DFT results

Formula; Symmetry; Method; Enthalpy of formation [eV atom⁻¹]
BiMnK; P4/nmm; DFT-PBE; -0.09
(H2SO4)2(N3S4)(HSO4); P1; PBE+D3; -0.76
BaCaSiO4; P3m1; DFT-PBE; -2.98
Hf₄C₃Br₂; P-3m1; r²SCAN+rVV10; -1.22
Os₂Re₂P; P6₃/mmc; DFT-PBE; -0.02
Ag₂LiF₄; I-4; hybrid DFT (HSE06); -1.62
Ga₂Zn₃Te₂O₁₂; C2; DFT-PBE; -1.32
MnNaAsPO₇; P1; r²SCAN+U; -2.06
Y₃CBr₃; R-3; r²SCAN+rVV10; -1.52
LaSnSi; Cmcm; DFT (r2SCAN); -0.65
Fr2IBr5; Fmmm; r²SCAN+rVV10; -1.06
AuSbTe; C2/m; DFT-PBEsol; -0.12
Nb3Ni9Al4; Pm-3m; DFT-PBE; -0.40
AmCaLi₂H₆; Fm-3m; DFT (r2SCAN); -0.54
PtNi₂Fe; P4/mmm; r²SCAN+rVV10; -0.17
KOCN; Ima2; DFT (r2SCAN); -1.08
Ag3P3H4; C2/c; DFT (r2SCAN); 0.04
Ni₄Mn₄As₃P; P-43m; DFT (r2SCAN); -0.43
Mg₇Dy; R-3m; DFT-PBE; -0.02
AlV₂; Immm; DFT (r2SCAN); -0.26
Mn₂Nb₃Ge₃O; P6₃/mcm; DFT (r2SCAN); -0.70
LaBC2N2; C2/m; DFT (r2SCAN); -0.33
Sn₃Sc₂Y₃; P6₃/mcm; DFT (r2SCAN); -0.84
Rb3Cr4O12; R3; r²SCAN+U; -1.94